First-principles data

Ti<sub>2</sub>H<sub>5</sub> (R-3m, #166); GGA-PBEsol; total magnetic moment per atom: 0.0 Bohr magnetons per atom